First-principles data

Formula, Symmetry, System, Functional, Average DOS within approximately ±0.4 eV of the Fermi level [states/eV per atom]
Hf3Zr2Ge3, "P6_3/mcm, no. 193", "gallium dopant on a germanium site, 1 in 12", rev-vdW-DF2, 0.507
Zr2S3, "P-31c, no. 163", "neutral zirconium monovacancy (site 1 of 3), 40-atom cell", HSE06 hybrid DFT, 0.278